Computed values

1. low-density amorphous InGaZnO4 (5.53 g/cm³), O atom (bonded to 2 In and 2 Zn; 2.70 Å from the defect) at interstitial H (charge +1; as a hydroxyl; nearest metals In at 2.6 Å, In at 2.6 Å, Ga at 2.8 Å, Zn at 3.1 Å and In at 3.1 Å): r²SCAN (remark: such values missed their lab check; a learned potential made the glass; includes a lasting rearrangement of the glass) ¹⁷O quadrupolar coupling constant C_Q 2.47 MHz, electric field gradient asymmetry parameter 0.79